Simulation summary

Crystal	System	Method	Remark	Initial-state Hf 4f BE shift vs. pristine bulk (one atom, 2.4 Å from defect center) [eV]	Initial-state Hf 4f BE shift vs. pristine bulk (one atom, 2.6 Å from defect center) [eV]	Initial-state Hf 4f BE shift vs. pristine bulk (one atom, 3.5 Å from defect center) [eV]
monoclinic HfO₂	N–Sr complex (N_O–Sr_Hf), q = -1, 3-fold coordinated O site, host O–Hf bond lengths 2.04–2.14 Å	r2SCAN	such values missed their lab check, which had only other elements; the frozen core may make Hf's shifts 10 to 20% too large	-0.58	-0.38	-0.06